{"compound": "NaCl-type CaSe", "system": "Br substituting for Se", "method": "r2SCAN+rVV10 with HSE06 band edges", "ε(0/+) − Ev [eV]": 2.92, "Ec − ε(0/+) [eV]": 0.05}
{"compound": "NiPt₅", "space_group": "P4/mmm, no. 123", "system": "(103) surface plane, NiPt₅ termination above NiPt₅", "method": "r²SCAN", "outward relaxation of surface Ni atoms relative to the slab center [Å]": -0.01}
{"compound": "LaY₃S₆", "space_group": "P2₁/m, no. 11", "system": "(001) surface plane, S termination above YS, from the bulk band edges", "method": "HSE06", "EA [eV]": 3.66}
{"compound": "delafossite CuGaO₂", "system": "antisite Ga on the Cu sublattice", "method": "r2SCAN with HSE06 band edges", "remark": "further charges may be stable", "FWHM at 300 K of the luminescence from hole capture by a centre of charge 0 [eV]": 0.36}
{"compound": "ZnTe", "system": "B migration by the interstitial mechanism, zinc-blende, charge -1", "method": "r²SCAN", "remark": "this method missed its lab check", "migration energy Em for 3D transport [eV]": 0.68}
{"compound": "A15 Cr₃Si", "system": "(100) surface plane, a half layer of Cr termination above Cr₂Si", "method": "r²SCAN", "local moment on the chromium atoms nearest the surface [μB]": 3.45}
{"compound": "Ag₂S₂O₇", "space_group": "P-1, no. 2", "system": "(010) surface plane, O termination above O", "method": "r²SCAN", "occupied surface-state energy relative to the VBM [eV]": 0.34, "direction-averaged surface stress (tensile positive) [N/m]": 0.7}
{"compound": "PbCrO(BO₃)", "space_group": "Pnma, no. 62", "system": "(001) surface plane, Pb termination above B, 2 O and O, from the bulk band edges", "method": "HSE06", "E_vac − E_VBM [eV]": 4.54}
{"compound": "CsDyS₄", "space_group": "P4/nbm, no. 125", "system": "Cl substituting for S", "method": "r2SCAN+rVV10 with HSE06 band edges", "number of unpaired electrons per defect of charge +1": 0.00, "number of unpaired electrons per defect of charge 0": 1, "number of unpaired electrons per defect of charge -1": 0.00}
{"compound": "MoS₂", "system": "interstitial C (Cᵢ) diffusion, bulk 2H, q = 0", "method": "RPA+ on r2SCAN's orbitals", "remark": "this method missed its lab check", "(0 0 1) in-plane migration barrier [eV]": 2.04}
{"compound": "BiCrO3", "space_group": "Pnma", "system": "(100) surface, ending in 2 O over Bi", "method": "r2SCAN+U", "surface energy [J/m^2]": 1.18}
{"compound": "Ga3AlP4", "space_group": "I-42m", "system": "(102) surface, ending in Ga3AlP4 over Ga3AlP4", "method": "r²SCAN", "energy separation of unfilled surface states below the conduction-band bottom [eV]": 0.50, "direction-averaged surface stress (tensile positive) [N/m]": 0.6}
{"compound": "zinc-blende GaP", "system": "Cd substituting for Ga paired with S substituting for P", "method": "HSE06", "remark": "shallow levels aren't counted", "energetically favoured charge state throughout the gap [e]": 0}
{"compound": "CaTaRh₂", "space_group": "P4/mmm, no. 123", "system": "(100) surface plane, CaTa termination above 2 Rh", "method": "r²SCAN", "work function [eV]": 2.85}
{"compound": "RhSbO₄", "space_group": "I4₁md, no. 109", "system": "(110) surface plane, 2 O termination above RhSb, from the bulk band edges", "method": "HSE06", "E_vac − E_VBM [eV]": 7.47}
{"compound": "CdZnTe2", "space_group": "Cm", "system": "Dy on Cd's site, site 2a at 0 0 0", "method": "r2SCAN+rVV10 with HSE06 band edges", "remark": "further charges may be stable; 4f levels left out", "ε(−/+) − Ev [eV]": 1.81, "Ec − ε(−/+) [eV]": 0.03}
{"compound": "Sr2CaMoO6", "space_group": "P21/c", "system": "Co on Mo's site", "method": "r2SCAN with HSE06 band edges", "number of unpaired electrons per defect of charge +1": 4, "number of unpaired electrons per defect of charge 0": 3, "number of unpaired electrons per defect of charge -1": 2, "number of unpaired electrons per defect of charge -2": 1, "number of unpaired electrons per defect of charge -3": 0.00}
{"compound": "PtTeS", "space_group": "P-3m1, no. 164", "system": "statistically disordered mixed crystal", "method": "r2SCAN+rVV10", "enthalpy of mixing [meV/atom]": 59.5, "ΔH_mix/[x(1 − x)] [eV per shared site]": 0.357, "density [g cm⁻³]": 8.51, "relative volume deviation from Vegard's law [%]": 6.3}
{"compound": "Mg₂NbRh₃", "space_group": "P-3m1, no. 164", "system": "(10-10) surface plane, MgRh termination above NbRh", "method": "r²SCAN", "direction-averaged surface stress (tensile positive) [N/m]": 2.2}
{"compound": "Ca₂MgSb₂", "space_group": "Cmc2₁, no. 36", "system": "(010) surface plane, Ca termination above Sb, from the bulk band edges", "method": "HSE06", "E_vac − E_VBM [eV]": 2.94}
{"compound": "minrecordite CaZn(CO₃)₂", "system": "Al substituting for Zn", "method": "r2SCAN with HSE06 band edges", "remark": "further charges may be stable", "FWHM at 300 K of the luminescence from hole capture by a centre of charge 0 [eV]": 1.14}
{"compound": "PN2H", "space_group": "P212121", "system": "(100) surface, ending in H (out of NH) over N, N (out of NH) and P, from the bulk band edges", "method": "r²SCAN", "EA [eV]": -0.52}
{"compound": "Al₄Cr₂O₉", "space_group": "P-3c1, no. 165", "system": "(10-10) surface plane, O termination above Al₂O₂", "method": "r2SCAN+U", "local moment on the chromium atoms nearest the surface [μB]": 2.36}
{"compound": "Sb2Se3", "space_group": "P21/c", "method": "HSE06", "calculated electronic band gap of a single layer [eV]": 2.16}
{"compound": "Bi₃InO₆", "space_group": "R-3, no. 148", "system": "(21-34) surface plane, O termination above O and Bi₂O, from the bulk band edges", "method": "r²SCAN", "E_vac − E_VBM [eV]": 5.17}
{"compound": "HgCdTe₂", "space_group": "P-4m2, no. 115", "system": "Fe substituting for Cd, under the most favorable growth conditions for the defect", "method": "r2SCAN+rVV10 with HSE06 band edges", "formation energy ΔEf with the Fermi level at the center of the bandgap [eV]": 0.39}
{"compound": "tetragonal SiS₂", "space_group": "I-42d, no. 122", "system": "As substituting for Si, under the most favorable growth conditions for the defect", "method": "r2SCAN with HSE06 band edges", "defect formation energy at the valence band maximum (q = +1) [eV]": -0.74, "defect formation energy at the valence band maximum (q = 0) [eV]": 1.19, "defect formation energy at the valence band maximum (q = -1) [eV]": 3.44, "defect formation energy at the valence band maximum (q = -2) [eV]": 7.75, "defect formation energy at the valence band maximum (q = -3) [eV]": 12.29}
{"compound": "diamond cubic Si", "space_group": "Fd-3m, no. 227", "system": "substitutional Au atom paired with the F interstitial", "method": "HSE06", "remark": "shallow levels aren't counted", "highest charge state in which the defect is stable [e]": 2, "q_min (most negative stable charge) [e]": -1}
{"compound": "B-Ta₂O₅", "system": "(20-1) surface plane, O termination above O (out of 3 O), Ta, O, 2 O (out of 3 O) and Ta", "method": "r²SCAN", "outward relaxation of surface O atoms relative to the slab center [Å]": -2.49}
{"compound": "Ba3Sr4O7", "space_group": "Immm", "system": "(001) surface, ending in half a plane of BaO over SrO, from the bulk band edges", "method": "HSE06", "E_vac − E_VBM [eV]": 3.75}
{"compound": "Ag₂CdSnTe₄", "space_group": "I-42m, no. 121", "system": "(001) surface plane, a half layer of Ag termination above 2 Te", "method": "r2SCAN+rVV10", "surface energy [J/m^2]": 0.31}
{"compound": "Sr₂GaNbO₆", "space_group": "I4/m, no. 87", "system": "La substituting for Sr", "method": "r2SCAN with HSE06 band edges", "remark": "further charges may be stable", "ε(0/+) − Ev [eV]": 4.23, "Ec − ε(0/+) [eV]": 0.73}